Q: What does rev-vdW-DF2 give for the reaction Ir(CH2CHCHCH2)(Cp)* → Ir(CH2CHCHCH2)* + (Cp)* on Ir(100) (remark: this method missed its lab check; no saddle was found on the path)?
A: The maximum energy along the proposed reaction path, relative to the adsorbed reactant is 0.24 eV and the energy of the highest point on the proposed path relative to the gas-phase reactant is -1.25 eV.

Q: What does r²SCAN+rVV10//rev-vdW-DF2 give for scission of surface-bound Al(CH3)3 into surface-bound Al(CH3)2 and CH3 on Ru(0001) predosed with O to 9.8 atoms/nm² (1.02 nm² surface supercell) (remark: the same calculation in rev-vdW-DF2 missed its lab check on clean surfaces' barriers; an adsorbed state may be short-lived; no saddle, as the path falls straight to the products)?
A: The maximum energy along the proposed reaction path, relative to the adsorbed reactant is 0.09 eV.